{"compound": "sursassite Mn2Al3Si3O11(OH)3", "method": "HSEsol", "bulk modulus K [GPa]": 150}
{"compound": "alpha-Al2O3", "method": "PET-MAD, Reuss's bound at 300 K, on a structure that the potential relaxed and DFT didn't", "bulk modulus K [GPa]": 228, "experiment": "bulk modulus 250 GPa (ceramic, hot-pressed, density 3.92 g/cm3, ultrasonic velocity)"}